| compound | space group | theory | interband imaginary permittivity ε″ at 3 eV | interband imaginary permittivity ε″ at 5 eV |
|---|---|---|---|---|
| terbium trialuminide | R-3m | r2SCAN meta-GGA | 20 | 7.5 |